First-principles data

* interstitial O near the interfaces of HfO$_2$ on an interfacial SiO$_2$ layer on Si(110), 0.7 Å into the amorphous SiO2 from interface 3, the second interface of SiO2 with HfO2, bonded to 1 Hf + 1 O at charge 0, bonded to 3 Hf at charge -2: TASK (remark: one site in one model; one charge is only metastable; a lower state of another sort isn't counted; the defect moves or rebonds away from this site; its depth differs with its charge; the same calculation in HSE06 missed its lab check) thermodynamic transition level ε(0/-2) relative to the Si valence band maximum -1.78 eV, thermodynamic transition level ε(-1/-2) relative to the Si valence band maximum -1.66 eV